DFT results

amorphous In-Ga mixed oxide with a molar In-to-Ga ratio of 1:2, O atom (bonded to 3 Ga at 1.80 to 1.98 Å), defect-free, melt-quenched sample 4 by HSE06 on r²SCAN geometries (remark: such values missed their lab check; a learned potential made the glass) -> electric quadrupole coupling constant C_Q of the O-17 nucleus 4.85 MHz
amorphous In-Ga-Zn oxide (In:Ga:Zn = 1:2:1), O atom (bonded to 2 In, 1 Ga and 1 Zn; 2.95 Å from the defect) at an O vacancy holding one H (charge +1; as H on metal; the missing O was bonded to 1 In, 1 Ga and 1 Zn; nearest metals Zn at 2.0 Å, Ga at 2.0 Å, In at 2.9 Å, Ga at 3.1 Å and Ga at 3.2 Å) by HSE06 on r²SCAN geometries (remark: such values missed their lab check; a learned potential made the glass) -> electric quadrupole coupling constant C_Q of the O-17 nucleus 4.93 MHz